Calculated properties

A film with its surfaces parallel to the (11-20) planes of GaAl3P3As (thickness: approx. 10 Å, indexing: ordered cell, substitution: N for outermost As) was studied in optPBE-vdW, where its IP equals 5.7 eV.
Within r2SCAN, Ca2ZrO4(100) [Pbam] (slab thickness = 14.2 Å) is found to have an IP of 5.9 eV.
ordered GaP0.6As0.4(100) [Imm2] (slab thickness = 3.9 Å) was studied in r2SCAN, where its IP equals 5.7 eV.
Within optB88-vdW, RbSnInCl6(11-20) [P312] (slab thickness = 7.0 Å) is found to have an IP of 6.9 eV.
HgPo(10-10) [P3_121] (slab thickness = 13.3 Å) was studied in PBEsol, where its IP equals 4.5 eV.
In2GaAl2As5(100) [C2] (slab thickness = 9.2 Å) was studied in r2SCAN-L, where its IP equals 4.6 eV.
Within HSE06, YbBr2(001) [Pbcn] (slab thickness = 10.8 Å) is found to have an IP of 5.7 eV.
Within HSE06, Rb2NaIrBr6(11-20) [P-3m1] (slab thickness = 11.0 Å) is found to have an IP of 6.3 eV.
Within HSE03, Ca3SnSe4(110) [P4/mmm] (slab thickness = 11.8 Å) is found to have an IP of 4.4 eV.
Within r2SCAN, Cs3Au2Br(110) [P4/mmm] (slab thickness = 11.9 Å) is found to have an IP of 4.1 eV.
The (010) surface of AuGaSe2 [Pna21] (8.5 Å film) was studied in HSE06, where its IP equals 6.1 eV.
Within r2SCAN, SrV2O6(010) [C2/m] (slab thickness = 7.3 Å) is found to have an IP of 6.6 eV.
Within LDA, Y2SSe2(010) [Immm] (slab thickness = 11.2 Å) is found to have an IP of 5.8 eV.
Within r2SCAN, Cd4ZnS4Se(100) [Imm2] (slab thickness = 8.1 Å) is found to have an IP of 6.0 eV.
InGa3AlSb5(010) [Cm] (slab thickness = 6.6 Å) was studied in PBEsol, where its IP equals 4.7 eV.
Within HSEsol, the (110) surface of YTaN2O [Pmc21] (6.3 Å film) is found to have an IP of 6.8 eV.